Simulation summary

Zn2AsI (I-42d) by hybrid DFT (HSE06) => theoretical band gap 2.30 eV
Rh1 Sn2 Y1 (No. 63) by DFT (r2SCAN) => formation energy -0.67 eV per atom
Ge1 Ru1 Ti1 (No. 46) by DFT (r2SCAN) => formation energy -0.72 eV per atom
Na1 Sb3 Zn4 (No. 166) by r2SCAN+rVV10 => bulk modulus 39 GPa
La3 Ni2 O6 (No. 139), double counting: fixed, kelvin: 600 by PBEsol+DMFT at 600 K with a fixed double counting => magnetic ions' share of the states at the poorer edge of the gap by DMFT, taken as 0 if there is no gap or a wide band sets it 0.0 %
Cu1 Nb5 Ti4 (No. 166) by DFT (r2SCAN) => formation energy 0.05 eV per atom
CsAuBrCl2 (I4/mcm) by r2SCAN+rVV10 => density 5.24 g/cm³, energy above competing phases -1 meV/atom, cohesive energy 2.96 eV/atom, states at Fermi level 0.07 per eV per atom
O4 Pt3 Rb2 (No. 166) by r2SCAN+rVV10 => density 7.87 g/cm³, energy above competing phases 146 meV/atom, cohesive energy 4.30 eV/atom
Br8 P2 S2 (No. 2) by r2SCAN+D4 => formation energy -0.28 eV per atom
B1 Pb1 Yb3 (No. 221) by DFT (r2SCAN) => net magnetic moment 0.30 μB per atom
Au4 Cs1 Mn2 Zn2 (No. 12) by DFT (r2SCAN) => formation energy -0.26 eV per atom
Mg1 S4 Se3 Y4 (No. 8) by DFT (r2SCAN) => volume 26.1 Å³ per atom
Cu1 Mg3 Si2 Y3 (No. 189) by DFT (r2SCAN) => density 3.99 g/cm³, energy above competing phases -53 meV/atom, cohesive energy 3.98 eV/atom, states at Fermi level 0.21 per eV per atom
tetragonal LaVO4 (I41/amd) by r2SCAN+D3 => density 4.66 g/cm³
O2 P1 (No. 8) by r2SCAN+rVV10 => volume 12.4 Å³ per atom
BaLaMnMoO6 (R3) by r2SCAN+U => formation energy -2.78 eV per atom